According to ωB97M-V/C-PCM//B3LYP-D4, HCl + Ga(OH)2(OGaF(OH)(H2O))(H2O) → GaFCl(OH)(H2O) + Ga(OH)3(H2O) in aqueous solution (1 M undissociated species in pure water, implicit solvent only) (remark: checked against only a few measurements) has a reaction free energy at 25 °C of -15.5 kJ mol⁻¹.

At the transition-state theory on CCSD(T)//PBE0-D3(BJ) level, the gas-phase reaction BCl3 + HF → BFCl2 + HCl (remark: not checked against measurements; the barrier from the reactants' complex may be much higher) shows a log10 of the rate per molecule in s⁻¹ at a co-reactant partial pressure of 100 Pa and 200 °C of -4.7, a log10 of the rate per molecule in s⁻¹ at a co-reactant partial pressure of 100 Pa and 300 °C of -3.3 and a log10 of the rate per molecule in s⁻¹ at a co-reactant partial pressure of 100 Pa and 400 °C of -2.3.

According to RPBE on rescaled r2SCAN geometries, a free-standing (11-20) nanofilm (thickness 1.76 nm) of hexagonal ruthenium (Ru) in P63/mmc (conduction along [1-100] at 300 K, 13 atomic planes thick) (remark: not checked against measurements; functionals differ widely on its moments) has a ballistic-limit G/W (chemical potential shift Δμ = -0.2 eV) of 15.3 G₀/nm, a ballistic-limit G/W (chemical potential shift Δμ = -0.1 eV) of 16.0 G₀/nm, a ballistic-limit G/W (chemical potential shift Δμ = +0.1 eV) of 18.9 G₀/nm and a ballistic-limit G/W (chemical potential shift Δμ = +0.2 eV) of 19.4 G₀/nm.

According to PBE0-D3(BJ)//ωB97X-D3(BJ), the gas-phase ion-pair formation e⁻ + iPrCpH → C8H11⁺ (SMILES C[C](C)C1=CC=CC1) + H⁻ + e⁻ (parent molecule: 1-isopropylcyclopentadiene) (remark: not checked against measurements) has a thermochemical threshold E_th(0 K) of 8.78 eV.

At the transition-state theory on optB88-vdW//r2SCAN+rVV10 level, the reaction O-H* + SiH4 → O-SiH3* + H2 on model SiOCH: methylated a-SiO2, 2.8 Si-CH3 nm⁻², 1.4 OH nm⁻² (1.45 nm² surface unit cell, gas-phase pressure of 10 Pa) (remark: r2SCAN+rVV10 missed its lab check on sticking probabilities; one patch of a glass that a learned potential made; the slab may have a lower form) shows a log10(net TOF / s⁻¹) at 150 °C, without competing reactions of -13.3, a log10(net TOF / s⁻¹) at 250 °C, without competing reactions of -10.4, a log10(net TOF / s⁻¹) at 350 °C, without competing reactions of -8.4 and a log10(net TOF / s⁻¹) at 450 °C, without competing reactions of -7.0.

At the r2SCAN on HSE06 geometries level, a vacancy of Zr in HfZrO4 in Pc (polar orthorhombic phase, Hf and Zr in alternate (001) planes, charge -3, spin 1/2, about C1 symmetry, nucleus: O with 2 Hf at 2.16 to 2.28 Å, 2 Zr at 2.17 to 2.28 Å and 1 O at 2.20 Å, 2.2 Å from the atom with the most spin) (remark: this charge is never the stable one) shows a ¹⁷O quadrupolar coupling constant C_Q of -2.58 MHz and a Voronoi atomic spin population ρ of 0.184 electrons.

At the HSE06 ΔSCF on r2SCAN+rVV10 geometries level, a surface Hf atom (bonded to 6 O, and to O of the adsorbate; 2.3 Å below the adsorbate-free surface's top heavy atom; one of 2 alike) beside intact adsorbed butanal on amorphous HfO2 with 6.7 OH per nm² (coverage 0.84 per nm²) (remark: its lab check passed, but had no case like this; one small patch, and a learned potential made the glass; a bond of the surface opens; less sure for a transition metal in a compound) shows a Hf 4f7/2 relative binding energy (substrate line set to zero) of 0.51 eV.

According to r2SCAN+rVV10, a Si dangling bond (backed by two Ge and one O) near the interface of HfO2/SiO2 on Si0.75Ge0.25(001) strained to Si (0.4 Å into the Si0.75Ge0.25 from interface 4, the lower (001) face of Si0.75Ge0.25 against SiO2, total charge 0, reaction: Si-H + HF → Si-F + H2) (remark: one path at one site in one model; not checked against measurements) has an E_a (forward) of 1.95 eV.

At the HSE06 level, substitutional Zr on the Mo site next to Se vacancy in freestanding 2H-MoSe2 monolayer (remark: such sites, shapes and spins missed their lab check) shows a Bader charge of the Zr atom in charge state -1 of 1.74 e, a net spin magnetic moment (q = -2) of 0.0 μ_B, a shortest Zr–Se bond length, charge state -2 of 2.62 Å and a Bader charge of the Zr atom in charge state -2 of 1.72 e.

According to harmonic transition-state theory on RPBE//rev-vdW-DF2, the carbon-depositing step CNH2* → NH2* + C* on silicon-terminated TaSi2(10-12) (remark: the surface itself rearranges) has a log10 of the forward rate constant in s⁻¹ at 200 °C of 2.7, a log10 of the forward rate constant in s⁻¹ at 300 °C of 4.5, a log10 of the forward rate constant in s⁻¹ at 400 °C of 5.8 and a log10 k_b (s⁻¹ per site, unit coverages) at 300 °C of 0.2.

At the DD-PBE0 on HSE06 geometries level, interstitial C neighboring a B substitutional in diamond cubic silicon in Fd-3m (charge 0, spin 1/2, about C2v symmetry, nucleus: C with 1 B at 1.47 Å and 2 Si at 1.87 Å, part of the defect and with the most spin) shows a ¹³C Fermi contact term a of 44.8 MHz, a ¹³C anisotropic hyperfine parameter b (A∥ = a + 2b) of 45.3 MHz and a Voronoi atomic spin population ρ of 0.498 electrons.

According to r²SCAN, Sb on Si's site in beta-Si3N4 in P63/m (charge +1) has an average partial charge from Bader analysis of 4 nitrogen atoms 1.9 Å away from the defect center of -2.02 e, a Bader partial charge q on one nitrogen atom lying 2.9 Å from the defect center of -2.30 e, an average partial charge from Bader analysis of 3 silicon atoms 3.0 Å away from the defect center of 3.09 e, an average partial charge from Bader analysis of 3 silicon atoms 3.1 Å away from the defect center of 3.09 e, an average partial charge from Bader analysis of 2 silicon atoms 3.2 Å away from the defect center of 3.09 e and an average partial charge from Bader analysis of 3 nitrogen atoms 3.3 Å away from the defect center of -2.31 e.

At the r2SCAN-D4//PBE0-D3(BJ) level, the gas-phase reaction Ni(CO)3(thf) → Ni(CO)2(thf) + CO (thf: tetrahydrofuran) (remark: this method missed its lab check) shows a bond dissociation enthalpy, ΔH_298 of 130.5 kJ mol⁻¹.

At the PBEsol level, polar Pca2₁ ZrO2 with cation-site fractions of 3.12% Sc and 3.12% Ta (σ = 0, Zr30ScTaO64 SQS (one configuration), lowest path found for P reversal of 32 f.u., no constraint on the path) (remark: not checked against measurements) shows a transition-state energy for polarization switching, relative to the initial polar state of 38.2 meV per formula unit.

At the r2SCAN+rVV10 level, the reaction Ti-O + H2O → Ti-OH + H-O of one molecule with one Ti-O bond in a-SrTiO3 (at one 1.87 Å bond picked as typical, with the attacked Ti bonded to 4 O, and the leaving O to 2 Ti and 2 Sr at angles of 89°, 91° and 136° to the bond, in the product) (remark: a learned potential made the glass; other bonds change too) shows a net charge on the attacked Ti by Bader partitioning of 2.17 e, a Bader charge of the leaving oxygen of -1.32 e, a Bader charge q of the O from the incoming molecule of -1.36 e and a Bader charge of the transferred hydrogen of 0.62 e.

According to RPBE, a single W adatom on Zn(1 ML, pseudomorphic)/Cu(111) (remark: not checked against measurements; the adatom is metastable, as it's lower once it enters or rearranges the surface; functionals disagree on its spin; the added element's arrangement is assumed) has a ΔE_hop, easy direction of 0.643 eV.